Co₈Ni [I4/mmm, #139], V_Co⁰ (next to 11 Co and 1 Ni), 27-atom cell, Ni-rich by PBEsol -> ΔE_f 1.95 eV
VGe [P213], (001) surface, 9.6 Å film by PBEsol -> surface energy per unit area 1.84 J m-2
Zr₂Co₂Al [Immm, #71], (010) facet, 10.4 Å film by SevenNet-l3i5 (machine-learned potential) -> surface energy per unit area 2.01 J m-2
NaLiMnI₄ [I-4, #82] by TASK -> theoretical band-gap energy 4.34 eV